optB88-vdW//rev-vdW-DF2 gives Al(CH2CHCH2)(N(CH3)2) on the Al-terminated NiAl(100) surface (remark: the same calculation in rev-vdW-DF2 missed its lab check) a ΔE_f [Al(s), CH4(g), NH3(g), H2(g) reference] of 1.80 eV.
PW6B95-D3(BJ)//ωB97X-D3(BJ) gives the vapor-phase conversion of NbF5 and In(CH3)3 into Nb(CH3)F4 and In(CH3)2F by exchange of ligands (remark: not checked against measurements) a relative enthalpy ΔH of the singlet TS in step 2 of 2 at 298 K (separated reactants as zero) of -54.5 kJ mol⁻¹.
LC-ωPBE-D3(BJ)/SMD//B3LYP-D4 with no outer waters predicts that the aqueous conversion of [Fe(C6H6O7)(H2O)3] (octahedral, quintet, ligand bound by 1 alcohol OH and 2 carboxyl O, protonated at carboxyl O and coordinated alcohol O) to [Fe(C6H6O7)(H2O)2] (trigonal bipyramidal, quintet, ligand bound by 1 alcohol OH and 2 carboxyl O, protonated at carboxyl O and coordinated alcohol O) (balanced by liquid water; ligand, in any protonation state: citrate) (remark: not checked against measurements) has a change in standard Gibbs free energy at 25 °C of 12.0 kJ mol⁻¹.
CCSD(T)//ωB97X-D3(BJ) gives the reaction Co(CO)2(NO)(NH3)(g) + e⁻ → Co(CO)2(NH3)(g) + NO⁺(g) + 2e⁻ (remark: not checked against measurements; some of this molecule's thresholds have a large triples correction; spin-contaminated) a thermochemical threshold at 0 K of 11.43 eV.
r2SCAN predicts that Be at an Ni site in a-Ni50Zr50 (mean value over the sites sampled) (remark: not checked against measurements; a learned potential made the glass; only 2 sites gave a value; sites were chosen for an easy hop of the host's atom) has a dopant–vacancy pair binding energy, adjacent Ni vacancy, positive if attractive of -0.03 eV and an activation barrier for a jump into an adjacent vacant Ni site of 0.50 eV.
CCSD(T)//ωB97X-D3(BJ) predicts that the gas-phase dissociation SiCl3(NEt2) → SiCl3 + NEt2 (remark: not checked against measurements) has a BDE at 0 K of 4.26 eV.
PBEsol predicts that Na_1 on clean InAs(110) (remark: the same calculation in r2SCAN+rVV10 missed its lab check on metal adatoms) has a ΔE_ads from the free atom (negative = exothermic) of -1.526 eV.
RPBE on r2SCAN geometries predicts that dissolved Sn in Nb2N (space group P-31m) (rich limits set by the pure elements or spontaneous vacancies, ignoring other compounds) (remark: not checked against measurements; a lower, disordered structure isn't counted; this route is in doubt) has an equilibrium interstitial diffusion activation energy Q in the Nb-rich limit, measured from its lowest-energy site of 5.92 eV and an equilibrium interstitial diffusion activation energy Q in the N-rich limit, measured from its lowest-energy site of 7.13 eV.
a mean-field microkinetic model on rev-vdW-DF2 (worse than guessing on published processes) predicts that thermal ALD of RhSi on Si-terminated MnP-type RhSi(011) (axes b < a < c) from Rh(acac)(CO)2, then SiHCl3, then H2 (doses: 10 Pa for 2 s then 100 Pa for 10 s then 100 Pa for 10 s, with 5 s purges, acac: acetylacetonate) (remark: this model missed its lab check; growth from the precursor alone may be false; the precursor already loosens a ligand as it lands; the model has no sink for the precursor's carbon, so any that stays limits growth; some by-products' volatility is assumed; self-limited growth, with solid C favoured) has a net Rh growth per cycle at 300 °C of 0.61 atoms/nm² and a net Si growth per cycle at 300 °C of 0.60 atoms/nm².
LAK on r2SCAN geometries predicts that InP (F-43m) with Y on 1.56% of the In sites (3.1×10²⁰ cm⁻³) (periodic array of neutral dopants, at the undoped r2SCAN+rVV10 lattice, no spin-orbit coupling) (remark: not checked against measurements) has an rms electron–defect scattering matrix element of the dopant multiplied by supercell volume Ω, for q = 0.93 Å⁻¹ at 0.88 eV from the conduction band edge of 75 eV Å³.
ωB97M-V//r2SCAN+rVV10 predicts that the reaction Al(dmae)* + 2 F* → Al vacancy + AlF2(dmae)(g) (dmae = 2-dimethylaminoethoxide) at a top Al atom (originally bonded to 5 F) on α-AlF3(01-12) at the pentacoordinated surface site (1.92 nm² supercell) (remark: not checked against measurements) has an E_des(etch product) of 5.64 eV.
HSE06 on r2SCAN geometries predicts that an O atom (bonded to 1 Ga and 3 Zn; 2.41 Å from the defect) at an O vacancy with one H 2.3 Å away (charge -1; as H on metal; the missing O was bonded to 2 Ga and 1 Zn; the metals nearest to the vacant site are Zn at 1.2 Å, Ga at 1.7 Å, Ga at 2.5 Å, Ga at 3.0 Å and Ga at 3.1 Å) in amorphous gallium zinc oxide with an atomic Ga:Zn ratio of 2:1 (remark: such values missed their lab check; a learned potential made the glass; metals trap two of the electrons) has a ¹⁷O NMR quadrupolar coupling parameter C_Q of -4.01 MHz.
DD-RSH-CAM predicts that a Ta dopant on a Zn site in ordered Mg0.5Zn0.5Se (space group P-4m2, tetragonal) (ordered alloy) has a highest stable defect charge state of 3 e.
DD-PBE0 on HSE06 geometries predicts that S on O's site in rutile SnO2 (space group P42/mnm) (charge +1, spin 1/2, about C2v symmetry, nucleus: S with 3 Sn at 2.36 to 2.40 Å, part of the defect and with the most spin) (remark: this charge is never the stable one) has a ³³S quadrupolar coupling constant C_Q of -32.4 MHz and a site spin magnetisation (Voronoi-cell integration) of 0.776 electrons.
HSE06 gives an O vacancy with added F near the interface of amorphous Al2O3 on β-Ga2O3(-201) (1.0 Å into the amorphous Al2O3 from interface 2) (remark: one site in one model; a lower structure may be missing; not checked against measurements) a binding energy (positive if bound) relative to interstitial F 5.2 Å into the amorphous Al2O3 (Fermi level at the VBM of β-Ga2O3) of 2.82 eV, a binding energy (positive if bound) relative to interstitial F 5.2 Å into the amorphous Al2O3 (Fermi level at mid-gap of β-Ga2O3) of 2.82 eV and a binding energy (positive if bound) relative to interstitial F 5.2 Å into the amorphous Al2O3 (Fermi level at the CBM of β-Ga2O3) of 2.82 eV.
r2SCAN predicts that a B dopant on a Ge site paired with a vacancy on the Si sublattice in zinc-blende Si0.5Ge0.5 (an ordered alloy, charge -1, C3v symmetry, local vibrational mode: the highest of 3, 2-fold degenerate) (remark: the ground state's spin is unsure; a nearby empty level may soften the modes too much; another spin is lower in r2SCAN) has a Δω_harm (¹¹B→¹⁰B at defect B) of 26.6 1/cm.
HSE06 on r2SCAN geometries gives an O atom (bonded to 4 Zn at 1.85 to 2.48 Å) in amorphous gallium zinc oxide with an atomic Ga:Zn ratio of 1:2 (pristine structure from quench run 4) (remark: such values missed their lab check; a learned potential made the glass) a ¹⁷O NMR quadrupolar coupling parameter C_Q of 3.31 MHz.
HSE06 on r2SCAN geometries gives an O atom (bonded to 2 In and 1 Ga at 1.85 to 2.07 Å) in amorphous indium gallium oxide with an atomic In:Ga ratio of 3:1 (pristine structure from quench run 8) (remark: such values missed their lab check; a learned potential made the glass) a ¹⁷O NMR quadrupolar coupling parameter C_Q of 4.46 MHz.
r2SCAN predicts that an O atom (bonded to 2 In, 1 Ga and 1 Zn; 3.35 Å from the defect) at an O vacancy holding one H (charge -1; as H on metal; the missing O was bonded to 1 In, 1 Ga and 2 Zn; nearest metals Zn at 1.3 Å, Ga at 1.9 Å, Zn at 1.9 Å, In at 2.6 Å and Ga at 3.2 Å) in a-InGaZnO4 model prepared by cooling at 3 K/ps (remark: not checked against measurements; a learned potential made the glass; it may ionize in a larger cell; metals trap two of the electrons, and in HSE06 such forms are almost never as stable as charge +1; without the cell's charged background, about 0.2 eV higher per unit of positive charge; with the core hole its sign may differ) has an initial-state O 1s core-level binding energy shift relative to the O average in the defect-free film of -0.20 eV and an initial-state O 1s core-level shift (CLS) from the same atom's binding energy in the pristine structure of -0.24 eV.
ωB97M-V/C-PCM//B3LYP-D4 gives oxidation of the Si-H bond of Si(SiH3)3-H by H2O2 in HF-containing aqueous solution, Si(SiH3)3-H modelling Si (3 more explicit waters, c(etchant) = 1 mol/L, etchant preassembled, oxidation in one step) (remark: this method missed its lab check) an activation free energy ΔG‡ with respect to the isolated reactants for Si–H/O–O cleavage and Si–O/H–O formation with 4 H transferred at 25 °C of 152.8 kJ mol⁻¹.
r2SCAN molecular dynamics predicts that the recoil ejection of AlCl from the surface of Cl/Al(111) at a coverage of 3.6 atoms/nm² (kick along the outward normal to the group fragment of 1 Al and 1 Cl as a whole, which has 2 Al-Al and 2 Al-Cl bonds to the surface and whose Al lies 1.65 Å below the highest atom, 0.83 nm² cell at 0 K, one trajectory after a recoil of 2.249 eV) has a PE gain (t = 21.87 fs) of 0.42 eV, a PE gain (t = 44.15 fs) of 0.96 eV, a PE gain (t = 102.58 fs) of 1.33 eV and a PE gain (t = 231.14 fs) of 1.50 eV.
optB88-vdW//rev-vdW-DF2 gives the reaction MoO2Cl2* → MoOCl2* + O* on Mo(321) precovered with 12.6 NH per nm² (1.11 nm² cell) (remark: the same calculation in rev-vdW-DF2 missed its lab check on clean surfaces' barriers; the barrier may be far too high, as the path may not begin at the reactant's lowest pose; the layer rearranges into a higher form than its reference, and a lower one may exist; the barrier may be far too high, as the top wasn't joined to the reactant; no saddle, as the path falls straight to the products) a highest energy on the proposed pathway, relative to the vapour-phase reactant of -2.87 eV.
DD-PBE0 on HSE06 geometries gives a Fe dopant on a Ga site paired with Li at an interstitial site in wurtzite gallium nitride (charge 0, spin 2, about Cs symmetry, nucleus: N with 1 Li at 1.89 Å, 3 Ga at 1.93 to 1.97 Å and 1 Fe at 2.15 Å, 2.15 Å from the atom with the most spin, mean of 2 alike) a ¹⁴N isotropic hyperfine coupling constant of 3.68 MHz, a nitrogen-14 anisotropic hyperfine parameter (A∥ − a)/2 of 0.69 MHz, a C_Q(¹⁴N) of -1.12 MHz and a site spin magnetisation (Voronoi-cell integration) of 0.053 electrons.
r2SCAN+rVV10 predicts that (Mg, Sn)-codoped w-GaN with Mg on 12.5% and Sn on 12.5% of cation sites (fully relaxed, one Ga36Mg6Sn6N48 SQS, uniform switching through the layered hexagonal (P6_3/mmc) structure) has an average displacement of the anions with respect to the cations of 1.272 Å and an anion effective charge Z_eff averaged over its displacement of -2.98 e.
rev-vdW-DF2 predicts that the step ZrI4* + SiI3* → ZrI3* + SiI4* on the Si-terminated (021) facet of ZrSi2 (axes c < a < b) (remark: this method puts whole depositions too far uphill) has a reaction energy for separately adsorbed reactants and products of 0.20 eV.
HSE06-D3(BJ)//r2SCAN+rVV10 gives the etch step (*Ge)2(*GeH)Ge• + CH2F2(g) → (*Ge)2(*GeH)GeF + CH2F(g) (the dangling bond taking F from CH2F2) on dimerized Ge(100)-(2×1) with one terminal Ge-H bond per dimer atom (cell area 1.28 nm²) (remark: not checked against measurements) an adsorption energy E_ads before reaction (negative = exothermic) of -0.20 eV, a net energy change from isolated reactants to isolated products of 0.44 eV, an energy change on forming the adsorbed products from the separated reactants of 0.23 eV and an E_des of the gaseous product of 0.22 eV.
CCSD(T)//ωB97X-D3(BJ) gives the gas-phase dissociative electron attachment e⁻ + B(CH2SiMe3)Cl2 → B(CH2SiMe3)Cl + Cl⁻ (remark: not checked against measurements) a thermochemical threshold at 0 K of 1.68 eV.
ωB97M-V/SMD//B3LYP-D4 predicts that the first transition state in the aqueous cleavage of the Si-O bond of Si(OH)3-OSi(CH3)3 (a cluster model of a silylated oxide or low-k film) by HF2⁻ (3 further explicit waters, etchant at 1 mol/L, associative path; at this point: Si-F forms and H transfer) has a Si-O Wiberg bond order (bond to the leaving group) of 0.69, a q_IAO(central Si) of 1.93 e, a leaving-oxygen IAO charge of -0.96 e and a Wiberg bond order of the Si–F bond being formed of 0.08.
HSE06 ΔSCF predicts that a Hf atom (bonded to 6 O at 2.10 to 2.20 Å; 2.1 Å from the defect's centre; 3.6 Å into the orthorhombic Hf0.5Zr0.5O2 from the interface) at an O vacancy (charge 0; 4.5 Å into the orthorhombic Hf0.5Zr0.5O2 from the interface) in a stack of o-Hf0.5Zr0.5O2(100) on a-SiO2 (remark: atoms' shifts narrowly missed their lab check; one small model of the interface; the alloy is an ordered stand-in; the frozen core made Hf's shifts 21% too large in test molecules) has a Hf 4f core-level binding-energy shift relative to the mean line inside the defect-free orthorhombic Hf0.5Zr0.5O2 of -0.31 eV.
HSE06 ΔSCF on r2SCAN+rVV10 geometries predicts that a C atom (in C9H24HfN3; bonded to 3 H and N; 1.7 Å above the adsorbate-free surface's top heavy atom; one of 2 alike) of the adsorbed product of the step O-H* + Hf(NEtMe)4 → O-Hf(NEtMe)3* + HNEtMe on hydroxylated wurtzite ZnO(10-10), with 3.0 terminal OH, 3.0 bridging OH and 3.0 H2O per nm² (coverage 0.75 per nm²) (remark: not checked against measurements; the product may have lower forms) has a core-level C 1s binding-energy shift relative to C bonded to 3 H and N in gaseous Hf(NEtMe)4, a mean over 4 such atoms of -1.18 eV.
r2SCAN predicts that a C dopant on an O site paired with a Sc dopant on a Hf site in monoclinic hafnium oxide (q = +3, 3-fold coordinated O site, host O–Hf bond lengths 2.04–2.14 Å) (remark: such values missed their lab check) has a defect-induced change in the 1s binding energy of one oxygen atom 4.0 Å from the center of the defect (initial-state model, relative to the perfect crystal) of 1.04 eV.
HISS gives V_O in a-In-Sn-Zn-O (In:Sn:Zn = 4:1:1) (remark: a learned potential made the glass; not checked against measurements) a standard deviation over sites of the lowest single-hop vacancy migration barrier, charge +2 of 0.42 eV.